Compound & Symmetry & System & Functional & Remark & Work function φ [eV] \\
\hline
CaCu4Zn4 & I4/m & (101) surface, 3.8 Å film & HSE06 & - & 3.89 \\
Ca2MgNi2 & Immm & (100) surface, 8.3 Å film & OFR2 & - & 3.08 \\
BaRhPdSb$_2$ & - & thin (100)-oriented layer, about 9 Å thick (on the ordered crystal's own axes), with Co for the outermost Rh & mBEEF & doubtful & 3.89 \\
zirconium(IV) sulfide & - & iodine-for-sulfur substitution (I$_\text{S}$) in a sheet, 1 in 24 & LDA & doubtful & 5.26 \\